DFT results

amorphous InZnO_x (In/Zn = 1/3), O atom (neighbours Zn at 1.93 Å (which has 4 O), Zn at 2.08 Å (4 O), In at 2.13 Å (4 O), In at 2.48 Å (6 O); 1.81 Å from the defect) at an O vacancy (charge +2; the missing O was bonded to 4 In; nearest metals In at 2.2 Å, In at 2.5 Å, In at 2.6 Å, In at 2.6 Å and Zn at 2.9 Å) by r2SCAN with a full core hole (remark: such values missed their lab check; a learned potential made the glass) → defect-induced shift of the same atom's O K-edge onset -0.06 eV, O K-edge XAS centroid shift vs. the same atom in the defect-free structure -0.25 eV
Al substitution for Si at the (113) TB of C54 TiSi2, occupying the Si site 0.5 Å away from the GB plane, solute areal density 1/(0.72 nm²), shortest axis a, longest axis c by r2SCAN (remark: not checked against measurements) → segregation energy relative to a substitutional site in bulk TiSi2 (negative = favorable segregation) -0.24 eV
a-In–Ga–Zn–O with cation ratio In:Ga:Zn = 1:1:2, O atom (bonded to 3 In and 1 Zn at 1.98 to 2.30 Å), sample 4, generated by quenching, no defect introduced by r2SCAN with semicore states (remark: such values missed their lab check; a learned potential made the glass) → ¹⁷O quadrupolar coupling constant C_Q 3.35 MHz
a-HfO2 slab with 6.7 surface OH per nm², reaction [C6H5S]* + HfCl4 → Cl* + [C6H5S]HfCl3 at a full inhibitor layer of benzenethiol (bound by PhSH + OH* → C6H5S* + H2O; 4.2 per nm²), less one molecule per cell,, 1.19 nm² supercell, gas pressure 10 Pa by transition-state theory on HSE06-D3(BJ)//r2SCAN+rVV10 (remark: not checked against measurements; from a constrained structure, not a true saddle; one patch of a glass that a learned potential made; the products lie above the transition state; with estimated vibrations) → Arrhenius activation energy referenced to the adsorbed state at 250 °C 0.80 eV, log10(k/s⁻¹) from the adsorbed state at 250 °C 5.4, lg of the reactive collision probability at the surface at 250 °C -0.9
amorphous GaZnO_x (Ga/Zn = 1/1), O atom (of those within 4 Å) whose 1s level changes most at an O vacancy holding one H (charge +1) by HSE06 on r2SCAN geometries (remark: such values missed their lab check; a learned potential made the glass; some sites include a lasting rearrangement of the glass) → mean magnitude of the ¹⁷O quadrupolar coupling constant C_Q over 6 sites 4.34 MHz, unsigned ¹⁷O QCC (C_Q), min. over 6 sites 2.69 MHz, ¹⁷O NMR quadrupolar coupling magnitude abs(C_Q), highest of 6 sites 5.92 MHz, standard deviation (1σ) of the magnitude of the ¹⁷O quadrupolar coupling constant C_Q over 6 sites 1.32 MHz
zinc and hafnium co-doped GaN, rocksalt phase, at 16.7% and 16.7% of the cation sites, respectively, σ = 0, single SQS configuration, Ga32Zn8Hf8N48 by HSE06 on r2SCAN+rVV10 geometries (remark: not checked against measurements) → valence band edge relative to the wurtzite VBM, with levels aligned at the anions -0.01 eV, ΔE_c relative to wurtzite (anion-aligned) 0.05 eV
RuAl(110) (clean surface), N atom (in C8H24N4Ta; bonded to 2 C and Ta; N-C 1.45 Å, N-Ta 2.04 Å) of reacted Ta(NMe2)5 (split into C8H24N4Ta (on Al and Ru), C2H5N (on Al and Ru) and H (on Ru)), adsorption density 1.00 nm⁻² by r2SCAN+rVV10 (remark: other products may be lower) → height above the topmost non-hydrogen atom of the adsorbate-free surface 4.2 angstrom
carborundum (SiC) in P63mc, 4H structure, (11-20)[0001] shear strain applied, other strain components free to relax by r2SCAN → frequency of the softest non-translational phonon mode in a small supercell under 21% shear strain (negative values denote imaginary modes) 4.84 THz, frequency of the softest non-translational phonon mode in a small supercell under 31.5% shear strain (negative values denote imaginary modes) 3.18 THz
splitting of surface-bound PO into adsorbed oxygen and phosphorus atoms on Ir(111) by harmonic transition-state theory on optB88-vdW//rev-vdW-DF2 (remark: the same calculation in rev-vdW-DF2 missed its lab check on barriers) → log10(k_1/s⁻¹), forward step, T = 200 °C -2.7, log10(k_1/s⁻¹), forward step, T = 300 °C 0.0, log10(k_1/s⁻¹), forward step, T = 400 °C 1.9, log10 of the reverse reaction rate per site in s⁻¹ at unit coverages and 300 °C 3.0
copper dialuminide (CuAl2) in I4/mcm, Al-site Mo (MoAl), θ-phase supercell with 96 lattice sites by r2SCAN → q_Bader(Mo) -0.53 e, nearest Mo–Al separation 2.54 angstrom, displacement of Mo from the ideal lattice site 0.44 angstrom, Mo coordination number (CN) 9, trace of the relaxation volume tensor -2.0 Å^3, lowest eigenvalue of the elastic dipole tensor -1.9 eV
a-In–Ga–Zn–O with cation ratio In:Ga:Zn = 5:1:6, In atom (bonded to 5 O; to 6 O without the defect; 2.45 Å from the defect) at an O vacancy (charge +2; the missing O was bonded to 3 In and 1 Zn; nearest metals In at 2.4 Å, In at 2.5 Å, Zn at 2.7 Å, In at 2.9 Å and Zn at 3.1 Å) by r2SCAN (remark: not checked against measurements; a learned potential made the glass; without the cell's charged background, about 0.2 eV higher per unit of positive charge; with the core hole its sign may differ) → In 1s BE shift (initial state only) vs. mean In BE of the defect-free film 0.51 eV, initial-state In 1s core-level binding energy shift relative to the same atom in the defect-free structure 0.49 eV
a-Na2Si2O5, reaction Si-O + H2O → Si-OH + H-O of one molecule with one Si-O bond, typical-bond average, N = 3 by r2SCAN on r2SCAN+rVV10 geometries (remark: barely checked against measurements; a learned potential made the glass; probably about 0.2 eV too low, to judge by coupled cluster on molecules; the search is unsure in glasses with a metal; at some sites the attacked bond doesn't fully break; includes the molecule's move from another atom, where it may react more easily; at some sites a higher saddle may lie on the way) → ΔE‡ relative to the molecule's lowest minimum beside the bond 1.52 eV
gaseous TiCl(OEt), name: chloro(ethoxo)titanium by ωB97M-V without VV10//ωB97X-D3(BJ) → dipole moment μ 3.55 D
initially bare TiN(100), then modified (added O: 5.6 per nm²), recoil ejection of O from the surface, kick along the outward normal to the O atom, which has 2 O-Ti bonds to the surface and is outermost, 0.71 nm² cell at 0 K by r2SCAN molecular dynamics (remark: not checked against measurements; from the kinematics of one elastic head-on hit from behind, so not a sputtering threshold) → kinematic minimum of the He ion energy for producing the threshold recoil 15.0 eV, kinematic minimum of the Ne ion energy for producing the threshold recoil 9.75 eV, kinematic minimum of the Ar ion energy for producing the threshold recoil 11.8 eV, kinematic minimum of the Kr ion energy for producing the threshold recoil 17.9 eV, kinematic minimum of the Xe ion energy for producing the threshold recoil 24.8 eV, lowest primary electron energy able to impart the threshold recoil 65.9 keV
Ru(10-15): cyclo[C(CHC)CH(O)CCHCHCH]* → cyclo[C(CHC)CCHCHCCH(O)]* + H* by rev-vdW-DF2 → d_TS(C-H), breaking bond 1.60 angstrom, transition-state imaginary-mode wavenumber with immobile slab atoms, sign dropped 991 cm-1, net charge on the adsorbate at the saddle point (Bader partitioning) -1.75 e, zero-point energy correction to the forward activation energy -0.16 eV
gas-phase reaction ZrCp2Me2 + NH3 → ZrCpMe2(NH2) + CpH by transition-state theory on ωB97M-V//PBE0-D3(BJ) (remark: not checked against measurements; the barrier from the reactants' complex may be much higher) → lg(k′/s⁻¹) at 200 °C and 100 Pa coreactant partial pressure, pseudo-first-order -14.4, lg(k′/s⁻¹) at 300 °C and 100 Pa coreactant partial pressure, pseudo-first-order -11.4, lg(k′/s⁻¹) at 400 °C and 100 Pa coreactant partial pressure, pseudo-first-order -9.3
transition state of the gas-phase ligand metathesis of MoBr4 with AlH3 yielding MoHBr3 and AlH2Br, triplet PES by ωB97X-D3(BJ) → integrated spin density on the atoms of reactant 1 1.97
O vacancy with 2 H added, near the interface between amorphous SiO2 and the amorphous InGaZnO4 beneath it (model 2), d_int = 5.7 Å (in a-SiO2, from interface #1) by HSE06 (remark: one site in one model; the passivant doesn't stay bonded at the defect; includes a wider rearrangement of the stack; its depth differs with its charge; not checked against measurements) → E_bind(2 H) referenced to free atoms, positive for binding, at E_F = E_V of a-InGaZnO4 8.52 eV, passivation energy gain relative to 2 free H atoms (positive = bound), for a midgap Fermi level in a-InGaZnO4 5.89 eV
reaction Al(MeCp)I2* → Al(MeCp)I* + I* on Al/Sc-terminated Al3Sc(111) by optB88-vdW//rev-vdW-DF2 (remark: this method puts whole depositions too far uphill; an adsorbate has partly split) → reaction energy at infinite separation of the adsorbed species -0.05 eV
gas-phase reaction Ge(vinyl)4 → Ge(vinyl)3 + vinyl by a collision-limit estimate on ωB97M(2)//PBE0-D3(BJ) (remark: not checked against measurements) → maximum possible log10 k∞ at 200 °C, k∞ in s⁻¹ -21.0, maximum possible log10 k∞ at 300 °C, k∞ in s⁻¹ -13.9, maximum possible log10 k∞ at 400 °C, k∞ in s⁻¹ -9.0
Gd,Si-codoped polar orthorhombic (Pca2_1) ZrO2 with Gd on 12.5% and Si on 6.25% of the cation sites and compensating vacancies on 3.12% of the O sites, cell and ions relaxed to zero stress, single Zr26Gd4Si2O62 SQS cell, single-domain state, 1 along the long axis, 3 along P measured from the fluorite phase by HSE06 (remark: not checked against measurements; the polar phase is strongly distorted; functionals disagree widely) → piezoelectric coefficient d33 -2.7 pm/V, effective piezoelectric coefficient d33,f of a clamped film along c -3.85 pm/V
substitutional P (Si site) at the (011) twin boundary of NiSi in the MnP structure, solute concentration per unit boundary area: 3.01 nm⁻² by r2SCAN → shortest P-Ni contact 2.19 angstrom, shortest P-Si contact 2.63 angstrom, net Bader charge of the P solute atom -0.34 e, extra boundary-normal displacement of the grains compared with the clean boundary (positive = expansion) 0.02 angstrom
gaseous Ge(SiH3)2⁺, doublet, cation of: bis(silyl)germanium by ωB97X-D3(BJ) → net Hirshfeld charge on the Ge atom 0.46 e, Hirshfeld charge on each silyl ligand 0.27 e, Hirshfeld spin density on Ge 0.72, Hirshfeld spin population on each silyl ligand 0.14
methyl-functionalized amorphous SiO2 (model of SiOCH) with 2.8 Si-CH3/nm² and 1.4 OH/nm², reaction C-H* + RuO4 → C-(RuO4·H)* at a full inhibitor layer of bis(dimethylamino)dimethylsilane (bound by SiMe2(NMe2)2 + H* → SiC4H12N* + C2H7N; 0.7 per nm²), 1.45 nm² supercell, gas pressure 10 Pa by transition-state theory on r2SCAN+rVV10 (remark: not checked against measurements; one patch of a glass that a learned potential made; the slab may have a lower form; with estimated vibrations) → common logarithm of the net per-site reaction rate in s⁻¹ at 150 °C, competition from other reactions ignored -9.6, common logarithm of the net per-site reaction rate in s⁻¹ at 250 °C, competition from other reactions ignored -7.8, common logarithm of the net per-site reaction rate in s⁻¹ at 350 °C, competition from other reactions ignored -6.9
mixed H/Cl-terminated Si(110), made from the one-H-per-top-Si-atom surface by replacing 0.8 H per nm² with Cl, reaction H(surface) + HCl(g) → Cl(surface) + H2(g), periodic surface cell, 1.25 nm² in area by rev-vdW-DF2//r2SCAN+rVV10 (remark: r2SCAN+rVV10 missed its lab check on metals) → ΔE_r averaged over coverage from 0 to this value -0.84 eV
the gas-phase dissociative electron attachment e⁻ + Pb(OH)3 → Pb(OH)2 + OH⁻ by CCSD(T)//ωB97X-D3(BJ) (remark: not checked against measurements) → thermochemical threshold E_th(0 K) -0.94 eV
aqueous cleavage of the Si-O bond of Si(OH)2F-OSi(OH)3 (a cluster model of SiO2) by water (helped by NH4⁺), extra explicit waters: 3, etchant: 1 M, mechanism: associative by LC-ωPBE-D3(BJ)/SMD//B3LYP-D4 (remark: this method missed its lab check) → G(INT3, adduct) − G(separated reactants) at 25 °C 57.2 kJ mol⁻¹, Gibbs free energy of the product complex relative to the separated reactants at 25 °C 32.2 kJ mol⁻¹
WHF3⁻(g) → WF3(g) + H⁻(g) by ωB97M-V//ωB97X-D3(BJ) (remark: not checked against measurements; a ground state's spin is unsure) → dissociation energy at 0 K 3.62 eV
clean (0001) surface of ruthenium in comparison with amorphous SiO2 bearing 4.1 OH per square nanometer, initial uptake of tricarbonyl(trimethylenemethane)ruthenium after the inhibitor butanal (100 Pa; a full layer wherever it stays), P_prec = 10 Pa by transition-state theory on r2SCAN+rVV10 (no better than guessing on published processes) (remark: this method missed its lab check on sticking probabilities; first steps on ideal surfaces, not a film's selectivity; one patch of a glass that a learned potential made; the reference surface relaxed to a lower form; the slab has a lower form; this approach missed its lab check on selectivity; uptake on Ru(0001) may be too high) → log10 of the uptake selectivity for Ru(0001) over SiO2 (ratio of rates) at 150 °C -3.3
the aqueous cleavage of the Hf-O bond of HfF3-OSi(OH)3 (a cluster model of a silicate of Hf) by HF2⁻, 3 further explicit waters, etchant at 1 mol/L, a path on which the metal first binds the new group by r2SCAN-D4/SMD//B3LYP-D4 (remark: this method missed its lab check; includes the metal's uptake of water; the metal may hold too few waters; forms with a further bridge, which can be much lower, were left out) → Gibbs free energy of association of the separated reactants into the reactant complex at 25 °C -103.4 kJ mol⁻¹, free energy of the Hf–F bond-forming transition state TS1 relative to the isolated reactants at 25 °C -65.1 kJ mol⁻¹, relative Gibbs energy of intermediate 1 (bond intact, new group other than H2O on the metal center, 25 °C, separated reactants = 0) -121.2 kJ mol⁻¹, Gibbs energy ΔG of transition state 2 (transfer of hydrogen) relative to the infinitely separated reactants at 25 °C -119.2 kJ mol⁻¹, Gibbs free energy change at 25 °C from the separated reactants to the second intermediate, with the bond intact and a new non-water ligand on the metal center -114.7 kJ mol⁻¹, Gibbs energy ΔG of the Hf–O bond-breaking transition state TS3 at 25 °C referenced to infinitely separated reactants -81.2 kJ mol⁻¹
gas-phase dissociative ionization e⁻ + Nb(OMe) → Nb + OCH3⁺ (rearranged) + 2 e⁻ by r2SCAN-D4//ωB97X-D3(BJ) (remark: not checked against measurements) → thermochemical threshold E_th(0 K) 11.51 eV
reaction RuF5(g) + e⁻ → RuF4⁻(g) + F(g) by ωB97M-V//ωB97X-D3(BJ) (remark: not checked against measurements) → thermochemical threshold E_th(0 K) -2.09 eV